{"compound": "tetragonal lanthanum magnesium germanide (LaMg2Ge2)", "space_group": "#123", "method": "DFT (r2SCAN)", "occupation n_4p per Ge atom": 3.4, "occupied Ge 4p band center relative to the Fermi level [eV]": -2.71}
{"compound": "trigonal zinc tin tungsten oxide (ZnSnWO6)", "space_group": "#163", "method": "DFT (r2SCAN)", "theoretical band gap [eV]": 2.84}
{"compound": "PrNi2As2", "space_group": "P4/nmm", "method": "DFT (r2SCAN)", "ρλ figure of merit along the worst transport axis [×10⁻¹⁶ Ω m²]": 32.7}
{"compound": "La5Cu4P4O4Cl2", "space_group": "I4/mmm", "method": "DFT (r2SCAN)", "remark": "metallic, and in good metals electrons carry most of the heat", "bulk-to-shear modulus ratio": 1.94, "longitudinal speed of sound [km s⁻¹]": 4.94, "shear sound velocity [km s⁻¹]": 2.73, "average elastic wave velocity vm [km s⁻¹]": 3.04, "Debye temperature [K]": 347, "minimum lattice thermal conductivity [W/m-K]": 0.85}